Calculated properties

Ir8 Nb1 (space group I4/mmm) was studied in LDA (remark: doubtful: it includes the strain energy of another functional's geometry), where its formation energy per atom equals -0.22 eV atom⁻¹. Within LDA, a substitutional selenium impurity at the iridium site in pyrite IrO<sub>2</sub> (1 in 16) is found to have a density of states within about 0.4 eV of the Fermi energy of 0.573 states/eV per atom. Within HSE06, MgSe2 (space group C2/m) (remark: doubtful: it includes the strain energy of another functional's geometry) is found to have a formation energy per atom of -0.84 eV atom⁻¹. Within r2SCAN, Ag1 As3 Si1 Sn1 (space group P1) is found to have a transverse wave speed c<sub>T</sub> in a polycrystalline solid of 2.281 km/s and a θ<sub>D</sub> from elastic constants of 260.2 K. A (010) slab of Pd1 V4 (space group Fmmm) (6.4 Å film) was studied in vdW-DF, where its density of states within about 0.2 eV of the Fermi energy equals 1.138 states/eV per atom. Within r2SCAN+rVV10, β-Cu<sub>3</sub>V<sub>2</sub>O<sub>8</sub> (remark: not the ground state) is found to have a computed maximum bandgap in the neighbourhood of the Fermi energy of 0.664 eV and a computed ε(lowest unoccupied) − ε(highest occupied) of 0.649 eV. Experimentally, Cu3V2O8 (phase not stated) has a band gap of 2.28 eV (hydrothermal synthesis with PVP). A film, in (10-10) orientation, of Al1 O3 Si1 (about 8 Å thick (on the ordered crystal's own axes), with Te for the outermost O) was studied in HSE06, where its ionization energy equals 3.98 eV. A (311) slab of Ba1 Bi3 (space group Pm-3m) (6.1 Å film) was studied in HSE06 (remark: doubtful), where its electron work function equals 3.42 eV. A substitutional bismuth impurity at the iron site in L12 Fe<sub>3</sub>Ge (4.17% Bi) was studied in r2SCAN, where its density of states within about 0.4 eV of the Fermi energy equals 0.495 states/eV per atom, its spin polarization near the Fermi level equals -25.82 %, its net spin magnetization integrated over the cell equals 61.49 μ_B and its largest local spin magnetic moment μ<sub>spin</sub> equals 2.862 μ_B. Within r2SCAN, Ag1 Ca3 Mg2 (space group C2/m) is found to have a lattice parameter a of 5.449 Å, a lattice parameter b of 16.31 Å and a c lattice constant of 7.845 Å. Within r2SCAN, Ag substituting for Bi (next to 6 Cu) in AuCu5Sn4Bi2 (space group P3m1) (1 in 6) is found to have a lattice parameter a of 4.230 Å, a c lattice constant of 15.48 Å, an average bond length at the dopant site (6 nearest neighbors) of 2.715 Å and a change in cell volume per atom of -1.607 %. A neutral Al vacancy (next to 8 Al and 4 Ta) in TiTaAl4 (space group I-4m2) (24-atom cell) was studied in r2SCAN+D3(BJ), where its density of states within about 0.4 eV of the Fermi energy equals 0.437 states/eV per atom. Within PBEsol, a neutral gold vacancy defect (next to 2 Ag, 8 Au and 2 Zr) in Ag1 Au6 Zr1 (space group C2/m) (32-atom cell, from the pure elements) is found to have an E<sub>f</sub> of 1.22 eV. Within r2SCAN+D3(BJ)+SOC, a (110) slab of Sn1 Ti3 (space group Cmcm) (10.0 Å film) is found to have an electron work function of 4.59 eV. Ta5Al6 (space group Cmmm) was studied in revTPSS (remark: doubtful: it includes the strain energy of another functional's geometry), where its formation energy per atom equals -0.18 eV atom⁻¹. SrMnNiAs2 (space group I-4m2) was studied in LDA, where its magnetization M equals 0.47 μB/atom.